* Hf4C3N in C2/m, #12: phonons alone in r²SCAN, at 300 K mean free path of electrons at 300 K in r2SCAN 15.3 nm